{"formula": "AlGaInP3", "sg": "Imm2", "xc": "PBE", "calculated band gap [eV]": 1.36}
{"formula": "Sn2NbS3Se3", "sg": "P3m1", "case": "(0001) in-plane biaxial strain of -4.5%", "xc": "LDA", "remark": "doubtful: it includes the strain energy of another functional's geometry", "energy relative to the unstrained cell [meV/atom]": 35.23}
{"formula": "SrLa2P2Cl2", "sg": "Cc", "case": "-0.5% biaxial strain in the (001) plane", "xc": "PBE", "volume [Å³ per atom]": 27.1}
{"formula": "NiBaOSe", "sg": "Cmcm", "case": "ε_[100] = +1%, uniaxial", "xc": "PBE", "density of states within about 0.2 eV of the Fermi level [states/eV per atom]": 0.678, "energy relative to the unstrained cell [meV/atom]": 0.330, "uniaxial stress, positive in tension [GPa]": 0.742}
{"formula": "Ta3Si", "sg": "Pm-3n", "case": "keeping the V3Si lattice", "xc": "r²SCAN", "mean distance to the nearest neighbour [Å]": 2.408, "mean distance from the Ta site to its 14 nearest neighbours [Å]": 2.718}
{"formula": "HfZrSc2O7", "sg": "Cmc21", "xc": "SevenNet-0+D3(BJ) (machine-learned potential)", "volume [Å³ per atom]": 12.9}
{"formula": "diamond cubic Sn", "xc": "PBE", "lattice constant a [Å]": 6.656, "density [g/cm³]": 5.347, "mean distance to the nearest neighbour [Å]": 2.882, "shortest distance from Sn to its first shell of neighbours [Å]": 2.882, "longest distance from Sn to its first shell of neighbours [Å]": 2.882, "experiment": "a = 6.491 Å (cubic (FCC lattice)), density 5.75 g/cm³ (grey tin, 293 K)"}
{"formula": "BaSeO3", "sg": "P21/m", "xc": "PBEsol", "bulk modulus [GPa]": 49}
{"formula": "B2 CoHf", "case": "keeping the HfRu lattice", "xc": "WC", "net magnetic moment [μB per atom]": 0.45}
{"formula": "beta-Sn3N4", "xc": "PBE", "lattice constant a [Å]": 8.939, "lattice constant c [Å]": 3.472, "density [g/cm³]": 5.698, "mean distance to the nearest neighbour [Å]": 2.052, "shortest distance from Sn to its first shell of neighbours [Å]": 2.048, "longest distance from Sn to its first shell of neighbours [Å]": 2.077, "experiment": "Sn3N4 (γ, spinel, Fd-3m): density 7.42 g/cm³"}
{"formula": "B2 HgLi", "case": "ε_[110] = -0.75%, uniaxial", "xc": "PBEsol", "lowest optical phonon at the zone centre (negative if imaginary) [cm⁻¹]": 278.5}
{"formula": "CaSrNCl", "sg": "R3m", "xc": "PBEsol", "calculated band gap [eV]": 2.12}